r2SCAN on r2SCAN+rVV10 geometries predicts that a free-standing (110) film of 4 cation layers cut from polar orthorhombic (Pca21) ZrO2 (polar axis c, bare) (remark: not checked against measurements) has a surface formation energy (mean of both faces) of 1.58 J/m^2, an E_rel (reference: bulk monoclinic P21/c) of 965.8 meV per cation, an energy of the uncleaved crystal above the bulk monoclinic phase (space group P21/c) of 50.0 meV per cation and a magnitude of the vacuum-level offset between the two faces of 0.00 eV.

LDA on r2SCAN+rVV10 geometries gives a free-standing wurtzite (P6_3mc) AlN(0001) slab with 4 cation layers (2×2 supercell, 3 OH⁻ adsorbed on the positive surface and as many H⁺ on the negative surface per 33 Å² cell) (remark: not checked against measurements) a surface formation energy (mean of both faces, relative to the crystal and free H2O at 0 K) of -0.27 J/m^2 and a ΔE vs. bulk WZ (P63mc) + free H2O at 0 K of -69.5 meV per cation.